1. Al on Hf's site near the interface of monoclinic HfO2(001) on amorphous SiO2, m-HfO2, 0.6 Å from interface 2, 7×O coordination: HSE (remark: one site in one model; shallow levels aren't counted) stable charge with the Fermi level at the VBM of monoclinic HfO2 1 e, stable charge with the Fermi level at the CBM of monoclinic HfO2 -1 e
2. non-crystalline In–Ga–Zn oxide with [In]:[Ga]:[Zn] = 5:1:6, O atom (bonded to 2 In and 2 Zn; 3.28 Å from the defect) at an O vacancy (charge 0; the missing O was bonded to 2 In and 2 Zn; nearest metals In at 1.6 Å, In at 1.9 Å, Zn at 2.3 Å, Zn at 2.7 Å and Zn at 2.9 Å): r²SCAN (remark: such values missed their lab check; a learned potential made the glass; the sign means little, as η is near 1) quadrupole coupling C_Q of ¹⁷O -2.25 MHz, field-gradient asymmetry η 0.91
3. defect complex of an oxygen vacancy and an added fluorine atom near the a-HfO2/a-Al2O3 heterointerface, 5.0 angstroms inside the Al2O3 (amorphous) from interface 1: HSE (remark: one site in one model; includes a wider rearrangement of the stack; an unsure charge correction; not checked against measurements) binding energy (positive if bound) relative to a free F atom (charge +1 before and after) 6.83 eV
4. hexagonal lanthanum sesquioxide, (Al(La)–N(O)) defect complex, charge +4, at a 4-fold site of O, C1 symmetry, local vibrational mode: the highest of 6: RPBE at r2SCAN's lattice (remark: its lab check passed, but had no case like this) harmonic wavenumber 1135 cm-1
5. gas-phase ligand exchange MoO2(acac)2 + Al(CH3)2Cl → MoO2(acac)Cl + Al(acac)(CH3)2, acac: acetylacetonate: PBE0-D3(BJ)//ωB97X-D3(BJ) (remark: not checked against measurements) activation enthalpy at 298 K (from separated reactants, singlet path) -69.2 kJ/mol
6. aqueous cleavage of the Si-C bond of Si(OH)-CH2 at a corner of the cage Si4(CH2)6, whose other corners bear H (a cluster model of SiC) by water, 3 additional explicit water molecules, pure water, associative pathway, not the lowest one found: LC-ωPBE-D3(BJ)/SMD//B3LYP-D4 (remark: this method missed its lab check) Gibbs energy barrier at 25 °C (largest rise from the reactants or any minimum reached first) 223.0 kJ/mol
7. polar orthorhombic (Pca21) ZrO2 with Y on 3.12% of the cation sites and V on 3.12% of the cation sites, σ = 0, Zr30YVO64 SQS (one configuration), lowest path found for P reversal of 32 f.u., no constraint on the path: r2SCAN+rVV10 (remark: not checked against measurements) switching barrier 17.0 meV per formula unit
8. N3Nb4 (I4/mmm), Ca(Nb) center, lowest-energy inequivalent site: optB86b-vdW on r2SCAN geometries (remark: not checked against measurements) solution energy (against bulk Ca and bulk Nb) 0.33 eV
9. am-Ga2O3, Ga atom (neighbours O at 1.82, 1.83, 1.98, 2.01 and 2.22 Å; nearest metal Ga at 2.82 Å; 2.66 Å from the defect) at an O vacancy (charge +2; the missing O was bonded to 3 Ga; nearest metals Ga at 2.4 Å, Ga at 2.7 Å, Ga at 2.8 Å, Ga at 3.0 Å and Ga at 3.0 Å): LAK ΔSCF on r2SCAN geometries (remark: not checked against measurements; a learned potential made the glass; without the cell's charged background, about 0.2 eV higher per unit of positive charge) core-level Ga 2p binding-energy shift (relative to its element's mean in the defect-free film) 0.28 eV
10. rutile SnO2 (P42/mnm), N on O's site next to Zn on Sn's site, charge +2, spin 1/2, about C1 symmetry, nucleus: Sn with 6 O at 2.02 to 2.14 Å, 3.18 Å from the atom with the most spin: r2SCAN on HSE06 geometries net spin on the atom (in its Voronoi cell) 0.000 electrons
11. Bi cluster of 3 atoms on β-Si3N4(10-10) carrying 4.5 NH2/nm² and 4.5 NH/nm², adsorbed without reacting with the surface: rev-vdW-DF2 (remark: the same calculation in r2SCAN+rVV10 missed its lab check) energy of the heaped or upright form less the flat-lying form -0.11 eV
12. 4H-SiC (P63mc), S on C's site next to interstitial N, on the hexagonal site of C, net spin 1 μB at charge 0 and 0 μB at charge -1, in a metastable form at charge 0: r²SCAN (remark: one charge is never the lowest (negative U); such values missed their lab check) relaxation energy (charge 0, from the geometry of charge -1) 0.46 eV, Huang Rhys factor (charge 0, from the geometry of charge -1) 7.7, effective phonon energy (charge 0, along the 0/-1 configuration coordinate) 54 meV, relaxation energy (charge -1, from the geometry of charge 0) 0.60 eV, Huang Rhys factor (charge -1, from the geometry of charge 0) 9.0, effective phonon energy (charge -1, along the 0/-1 configuration coordinate) 62 meV
13. (001)Si/Si2N2O structure, Si atom (bonded to 4 N at 1.69 to 1.89 Å; 2.8 Å from the defect's centre; 0.9 Å into the amorphous Si2N2O from the interface) at an N vacancy (charge +1; 3.2 Å into the amorphous Si2N2O from the interface) in a stack: HSE (remark: one small model of the interface) intrinsic-atomic-orbital (IAO) charge of Si (ground state) 1.46 e
14. hydrogen-terminated InN(000-1) surface, reaction H* → H(g) (desorption of a radical) at a surface N atom, θ_H = 0.75 ML, cell area 1.30 nm²: r2SCAN+rVV10 (remark: not checked against measurements) desorption energy 4.70 eV
15. non-crystalline In–Ga–Zn oxide with [In]:[Ga]:[Zn] = 2:2:1, O atom (neighbours Ga at 1.94 Å (which has 5 O), In at 2.05 Å (4 O), In at 2.17 Å (6 O), In at 2.34 Å (6 O)), sample 7, generated by quenching, no defect introduced, smeared by 1 eV, energy axis anchored to the peak position measured for ZnO: LAK with a full core hole on r2SCAN geometries (remark: such values missed their lab check; a learned potential made the glass) onset of the O K-edge absorption (where the cross-section reaches 0.25 Mb) 531.62 eV, centroid of the O K-edge absorption (over 528 to 548 eV) 538.40 eV, peak energy of the O K-edge absorption (1st of 2 peaks) 534.2 eV, peak energy of the O K-edge absorption (2nd of 2 peaks) 538.0 eV
16. the gas-phase protolysis Ru(acac)2(CO)2 + N2H4 → Ru(NH2NH)(acac)(CO)2 + Hacac, Hacac: acetylacetone (enol), acac: acetylacetonate: ωB97M-V//ωB97X-D3(BJ) (remark: this method missed its lab check on transition metals' reaction enthalpies) reaction enthalpy at 298 K 70.7 kJ/mol, Gibbs energy of reaction at 100 °C and 1 bar 60.4 kJ/mol, Gibbs energy of reaction at 200 °C and 1 bar 57.0 kJ/mol, Gibbs energy of reaction at 300 °C and 1 bar 53.5 kJ/mol, Gibbs energy of reaction at 400 °C and 1 bar 49.9 kJ/mol